Task: estimate the DFT (r2SCAN) result for Ba2Sr3Zn7 (space group P-62m).
Answer: NN Zn–Zn separation 2.52 angstrom, Sr–Zn nearest-neighbor distance 3.31 angstrom and Ba–Zn nearest-neighbor distance 3.58 angstrom

Task: estimate the DFT (r2SCAN) result for Y2IrInC (space group P4/mmm).
Answer: compression modulus 112 GPa

Task: estimate the DFT (r2SCAN) result for Ni2Ga (space group P-3m1).
Answer: Ni–Ga nearest-neighbor distance 2.35 angstrom and NN Ni–Ni separation 2.48 angstrom

Task: estimate the DFT (r2SCAN) result for NiPd2As4 (space group C2/m).
Answer: absorption cross section per unit volume of a small sphere in water from 400 to 700 nm 13 μm²/μm³ and absorption cross section per unit volume of a small sphere in water from 700 to 1350 nm 3.9 μm²/μm³

Task: estimate the DFT (r2SCAN) result for VNi15Sn4 (space group P4/mmm).
Answer: CIE L* 84, a* -1, b* value 8 and CIE 1976 a,b chroma 8

Task: estimate the DFT (r2SCAN) result for MgNi2Zn2 (space group P4/mbm).
Answer: compression modulus 126 GPa

Q: What does DFT (r2SCAN) give for Ru2GeP (space group P21/c)?
A: The worst-axis resistivity scaling figure of merit ρ_0 × λ is 57.8 ×10⁻¹⁶ Ω m².

Q: What does DFT (r2SCAN) give for Li2Ge2O5 (space group Ccc2)?
A: The 4s-projected electron count per Ge site in the occupied bands is 0.6, the centre of gravity of the occupied Ge 4s states with respect to the top of the valence band is -7.30 eV, the 4p-projected electron count per Ge site in the occupied bands is 1.0, the centre of gravity of the occupied Ge 4p states with respect to the top of the valence band is -3.87 eV, the 2p-projected electron count per O site in the occupied bands is 5.1 and the centre of gravity of the occupied O 2p states with respect to the top of the valence band is -2.02 eV.